{"formula": "amorphous SiO2 with 4.1 F atoms/nm²", "case": "Cl atom (bonded to Al) of intact adsorbed AlMe2Cl, coverage 0.69 per nm²", "xc": "r2SCAN on r2SCAN+rVV10 geometries", "remark": "one small patch, and a learned potential made the glass; the surface is metastable, as it has a lower form; at best metastable, as a reacted form is lower", "Bader charge of Cl (ground state) [e]": -0.82, "Bader charge of Cl (with the core hole, counting its charge) [e]": 0.01, "adsorbate's gain of Bader electrons with the core hole (which overstates the charge transfer)": 0.06}